DFT results

formula; symmetry; system; method; remark; result
HfSiS4; I41/amd; -; MACE-MPA-0 (machine-learned potential); -; "G_VRH 30.10 GPa; VRH Young's modulus 80.26 GPa; c11 112.4 GPa; c12 37.72 GPa; c13 71.79 GPa; c33 182.3 GPa"
trigonal AgCuRu; No. 156; fixed AgCuAl cell; optB88-vdW; -; "near-Fermi-level density of states (DOS, window half-width ≈ 0.2 eV) 1.120 states/eV per atom; average Fermi velocity 3.484 10⁵ m/s"
tetragonal Sc₃AlN₄; No. 139; -; GGA-PBEsol; -; "a 4.404 Å; c-axis lattice parameter 8.695 Å; calculated density 4.291 g/cm3; ⟨d_NN⟩ 2.146 Å; minimum first-shell distance around N 2.091 Å; longest N bond length in the first coordination shell 2.256 Å"
Li4Zn4P3N; P-43m; -; PET-OMAD-S (machine-learned potential); doubtful: the cell and its end members may not have kept one structure; ΔE_mix vs. F4̄3m LiZnP and F4̄3m LiZnN 65.67 meV/atom